DFT results

Within DFT (r2SCAN), a (010)-oriented surface of ZrIr$_{6}$Al$_{5}$ (Cmmm) (6.3 Å thick film) is found to have an average nearest-neighbour interatomic distance of 2.621 angstrom, a vertical distance between the film's topmost and bottommost nuclei of 4.407 angstrom and a separation of the closest pair of atoms of 2.584 angstrom. A (10$\bar{1}$0)-oriented surface of Cu$_{5}$In (P$\bar{6}$2m) (15.9 Å thick film) was studied in DFT (r2SCAN), where its average nearest-neighbour interatomic distance equals 2.528 angstrom, its vertical distance between the film's topmost and bottommost nuclei equals 14.39 angstrom and its separation of the closest pair of atoms equals 2.409 angstrom. A (100)-oriented surface of Ag$_{3}$Cu (P4/nmm) (7.1 Å thick film) was studied in DFT (r2SCAN), where its average nearest-neighbour interatomic distance equals 2.680 angstrom, its vertical distance between the film's topmost and bottommost nuclei equals 5.768 angstrom and its separation of the closest pair of atoms equals 2.409 angstrom. Within DFT (r2SCAN), a (110)-oriented surface of Zr$_{4}$VCN$_{4}$ (I4mm) (6.8 Å thick film) is found to have an average nearest-neighbour interatomic distance of 2.167 angstrom, a vertical distance between the film's topmost and bottommost nuclei of 4.683 angstrom and a separation of the closest pair of atoms of 1.924 angstrom. A (110)-oriented surface of TiNi$_{4}$ (I4/m) (15.9 Å thick film) was studied in DFT (r2SCAN), where its average nearest-neighbour interatomic distance equals 2.435 angstrom, its vertical distance between the film's topmost and bottommost nuclei equals 14.84 angstrom and its separation of the closest pair of atoms equals 2.392 angstrom. The (11-20) surface of AgCuF6 (R-3) (7.9 Å film) was studied in DFT (PBEsol), where its average nearest-neighbour interatomic distance equals 1.829 angstrom, its vertical distance between the film's topmost and bottommost nuclei equals 7.948 angstrom and its separation of the closest pair of atoms equals 1.723 angstrom. A (10$\bar{1}$0)-oriented surface of Mn$_{5}$Rh (P$\bar{6}$2m) (3.8 Å thick film) was studied in DFT (PBEsol) (remark: doubtful), where its average nearest-neighbour interatomic distance equals 2.473 angstrom and its separation of the closest pair of atoms equals 2.448 angstrom. A (11$\bar{2}$0)-oriented surface of MnFePdNi (P3m1) (6.4 Å thick film) was studied in DFT (PBEsol) (remark: doubtful), where its average nearest-neighbour interatomic distance equals 2.410 angstrom, its vertical distance between the film's topmost and bottommost nuclei equals 5.570 angstrom and its separation of the closest pair of atoms equals 2.337 angstrom. A (100)-oriented surface of Ti$_{2}$NbGe$_{2}$ (P4/mbm) (13.6 Å thick film) was studied in DFT (r2SCAN), where its average nearest-neighbour interatomic distance equals 2.587 angstrom, its vertical distance between the film's topmost and bottommost nuclei equals 12.30 angstrom and its separation of the closest pair of atoms equals 2.532 angstrom. Within DFT (r2SCAN), a (10$\bar{1}$0)-oriented surface of NiAs-type PdTe (3.6 Å thick film) is found to have an average nearest-neighbour interatomic distance of 2.706 angstrom, a vertical distance between the film's topmost and bottommost nuclei of 1.889 angstrom and a separation of the closest pair of atoms of 2.706 angstrom. A (010)-oriented surface of CsKC$_{2}$ (Pnma) (5.9 Å thick film) was studied in hybrid DFT (HSE06), where its average nearest-neighbour interatomic distance equals 2.087 angstrom, its vertical distance between the film's topmost and bottommost nuclei equals 3.553 angstrom and its separation of the closest pair of atoms equals 1.256 angstrom. Within DFT (r2SCAN), a (100)-oriented surface of Zr$_{2}$TaGe$_{2}$ (P4/mbm) (10.4 Å thick film) is found to have an average nearest-neighbour interatomic distance of 2.679 angstrom, a vertical distance between the film's topmost and bottommost nuclei of 9.116 angstrom and a separation of the closest pair of atoms of 2.588 angstrom.